Calculated properties

Q: What does OFR2 give for magnesium gallium nitride (Mg3GaN) in Pm-3m?
A: The density of states within about 0.2 eV of the Fermi level is 0.304 states/eV per atom.

Q: What does WC give for La2Pt2Hg in Immm (on the lattice of La2Pt2Zn)?
A: The density of states within about 0.2 eV of the Fermi level is 0.697 states/eV per atom.

Task: estimate the DFT-LDA result for tetragonal MoGe2.
Answer: density of states within about 0.2 eV of the Fermi level 0.234 states/eV per atom and mean Fermi velocity 4.028 10⁵ m/s

Q: What does r²SCAN give for Y3AlN in Pm-3m (-1.6% biaxial strain in the (111) plane)?
A: The density of states within about 0.2 eV of the Fermi level is 0.387 states/eV per atom, the Drude plasma energy (mean over directions) is 3.274 eV, the Drude plasma energy (in the basal plane) is 3.282 eV, the Drude plasma energy (along c) is 3.259 eV, the resistivity times mean free path, ρλ (mean over directions) is 21.98 10⁻¹⁶ Ω m² and the resistivity times mean free path, ρλ (in the basal plane) is 21.97 10⁻¹⁶ Ω m².

Task: estimate the vdW-DF-C09 result for LaAgZn2 intermetallic in R3m.
Answer: density of states within about 0.2 eV of the Fermi level 0.783 states/eV per atom and mean Fermi velocity 3.680 10⁵ m/s

Task: estimate the MS0 result for ordered Sn0.5Ge0.5 in R-3m (at 2 GPa).
Answer: density of states within about 0.2 eV of the Fermi level 0.149 states/eV per atom

Q: What does r²SCAN give for calcium ruthenium rhodium phosphide (CaRuRhP2) in I-4m2 (on the lattice of SrRuRhP2)?
A: The density of states within about 0.2 eV of the Fermi level is 0.310 states/eV per atom, the Drude plasma energy (mean over directions) is 3.711 eV, the Drude plasma energy (in the basal plane) is 4.116 eV, the Drude plasma energy (along c) is 2.726 eV, the resistivity times mean free path, ρλ (mean over directions) is 21.42 10⁻¹⁶ Ω m² and the resistivity times mean free path, ρλ (in the basal plane) is 17.82 10⁻¹⁶ Ω m².

Q: What does r2SCAN+SOC give for titanium zinc germanide (Ti2ZnGe3) in Amm2 (+1% biaxial strain in the (100) plane)?
A: The density of states within about 0.2 eV of the Fermi level is 0.474 states/eV per atom, the energy relative to the unstrained cell is 1.931 meV/atom and the mean in-plane stress, positive in tension is 1.911 GPa.

Q: What does GGA-PBEsol give for Mg3ZrRh4 intermetallic in P4/mmm?
A: The density of states within about 0.2 eV of the Fermi level is 0.374 states/eV per atom, the shear modulus (Hill average) is 71.49 GPa, the Young's modulus (Hill average) is 183.9 GPa, the elastic constant C11 is 245.4 GPa, the elastic constant C12 is 86.45 GPa and the elastic constant C13 is 101.8 GPa.

Q: What does LDA+SOC give for BaSrCu2Ga2 in P-3m1?
A: The density of states within about 0.2 eV of the Fermi level is 0.940 states/eV per atom.

Task: estimate the GGA-PBEsol result for ZrMo2SiC4 in P3m1 (+1% biaxial strain in the (10-10) plane, other dimensions held).
Answer: density of states within about 0.2 eV of the Fermi level 0.348 states/eV per atom, energy relative to the unstrained cell 3.315 meV/atom and mean in-plane stress, positive in tension 4.149 GPa

Task: estimate the HISS+SOC result for Y3CuAl5 intermetallic in P-62m.
Answer: density of states within about 0.2 eV of the Fermi level 0.336 states/eV per atom